Crystal & Space group & Case & Method & Remark & Result \\
\hline
KLaAlNbO$_{6}$ & F-43m, #216 & - & DFT-r2SCAN & - & bulk elastic modulus 192 GPa \\
radium scandium oxide RaSc$_{2}$O$_{4}$ & C2/c, #15 & - & DFT-r2SCAN & - & shear modulus 65 GPa; elastic modulus 167 GPa \\
Cs$_{2}$Ag$_{2}$Cu$_{2}$TaVTe$_{8}$ & P1, #1 & - & r²SCAN+rVV10 & - & ρ$_{calc}$ 5.86 g/cm^3; decomposition energy ΔE$_{d}$ (compound minus competing phases) 27 meV/atom; E$_{coh}$ 3.62 eV per atom \\
ordered FeSe$_{1.5}$S$_{0.5}$ & P2$_{1}$, #4 & (20-1) slab, spin polarization neglected & r²SCAN+rVV10 & - & E$_{surf}$ 1.42 J/m2 \\
strontium vanadium tungsten oxide Sr$_{2}$VWO$_{6}$ & P4/mmm, #123 & - & r²SCAN, for the best-conducting or the mean polarisation & above a zero of ε1 at 0.93 eV that is too damped to count & energy ħω_pl of the lowest plasma resonance (highest-conductivity or mean polarisation) 2.11 eV \\
LaNb3S6 & P6322 & - & DFT-HSE06 & - & computed lowest direct bandgap 1.49 eV \\
Sc2GaAl5 & Pmmm & - & DFT-r2SCAN & - & total magnetic moment per atom 0.00 Bohr magnetons per atom \\
Ge$_{3}$TeSe$_{2}$ & P3m1, #156 & - & HSE06+D3 & - & heat of formation -0.17 eV per atom \\
Y4MnGa12 & Im-3m & - & DFT-r2SCAN & - & heat of formation -0.57 eV per atom \\
AgPb2Zn2V3O12 & I41/acd & - & r²SCAN+U & - & heat of formation -1.94 eV per atom \\
cesium vanadium nitride CsVN$_{2}$ & Fd-3m, #227 & (111) slab & DFT-r2SCAN & may be polar & E$_{surf}$ 1.14 J/m2 \\
delafossite copper scandium oxide & R-3m, #166 & temperature: 300, grain: 20 & r²SCAN+U & - & r²SCAN+U Boltzmann transport lattice thermal conductivity κ$_{lat}$ along [001] at 300 K 32.39 W m⁻¹ K⁻¹ \\
GaGe$_{2}$Si$_{4}$As & C2/m, #12 & temperature: 300 & Boltzmann equation in PET-MAD, on a structure that the potential relaxed and DFT didn't & without scattering by electrons & average lattice thermal conductivity at 300 K from the Boltzmann transport equation with a machine-learned potential 52.20 W m⁻¹ K⁻¹; largest principal value of the lattice thermal conductivity tensor at 300 K (machine learning interatomic potential, phonon BTE) 56.51 W m⁻¹ K⁻¹; smallest principal value of the MLIP-based BTE lattice thermal conductivity tensor at 300 K 45.07 W m⁻¹ K⁻¹; κ$_{L}$ anisotropy (max/min) at 300 K from the phonon BTE with an ML potential 1.25; isotopically pure mean κ$_{L}$ at 300 K (MLIP, BTE) 56.22 W m⁻¹ K⁻¹; lattice thermal conductivity along the a axis at 300 K from the Boltzmann transport equation with a machine learning interatomic potential 56.46 W m⁻¹ K⁻¹ \\
Mg$_{2}$NbO$_{2}$F$_{3}$ & P2/m, #10 & temperature: 300 & Boltzmann equation in r²SCAN & - & Tr(κ$_{L}$)/3 at 300 K from DFT (r2SCAN) and the Boltzmann transport equation 13.73 W m⁻¹ K⁻¹; minimum over directions of the r2SCAN lattice thermal conductivity (LTC) at 300 K 4.30 W m⁻¹ K⁻¹; ratio of the largest to the smallest principal lattice thermal conductivity at 300 K calculated with r2SCAN 5.4; r2SCAN average phonon linewidth-to-frequency ratio at 300 K 1.0 %; proportion of κ$_{L}$ due to wave-like phonon tunnelling at 300 K (Boltzmann equation, r2SCAN) 5.69 % \\
La$_{2}$Zr$_{2}$O$_{5}$S$_{2}$ & I4/mmm, #139 & - & DFT-r2SCAN & - & total magnetic moment per atom 0.00 Bohr magnetons per atom \\
intermetallic HfRhBi & P6$_{3}$mc, #186 & (10-13) slab & r²SCAN+rVV10 & perhaps lowered by a distortion & E$_{surf}$ 0.89 J/m2 \\
sodium thulium fluoride NaTmF$_{4}$ & P3, #143 & - & DFT-r2SCAN & - & heat of formation -4.06 eV per atom \\
Cu3Mg2TaO6 & C2/m & - & DFT-HSE06 & - & computed lowest direct bandgap 3.06 eV \\
Al$_{11}$O$_{15}$N & P1, #1 & (001) slab & DFT-r2SCAN & may be polar & E$_{surf}$ 1.72 J/m2 \\
CuBe2BS4 & I-4 & carriers: electrons & a model fitted to full electron-phonon transport (PBEsol, on bands fitted to HSE06's, with spin-orbit coupling) & - & peak directionally averaged thermoelectric power factor for electrons, predicted by a model fit to full matrix elements 21 μW/(cm K²) \\
Ga$_{4}$Al$_{5}$BiSb$_{6}$As$_{2}$ & P1, #1 & (32-3) slab & DFT-r2SCAN & - & E$_{surf}$ 0.61 J/m2 \\
KAu8Ga14 & P-3m1 & - & r²SCAN+rVV10 & - & bulk elastic modulus 68 GPa \\
intermetallic LiNi$_{3}$Zn$_{2}$ & P-3m1, #164 & spin-orbit: if heavy & phonons alone in r²SCAN, at 300 K & - & ρ$_{ph}$(300 K) from r2SCAN with any SOC correction 5.40 μΩ cm; electron λ$_{mfp}$ (300 K, r2SCAN, any SOC correction applied) 30.9 nm \\
intermetallic Mn$_{2}$Pd$_{5}$Sn & Pbam, #55 & (041) slab & DFT-r2SCAN & - & E$_{surf}$ 1.35 J/m2 \\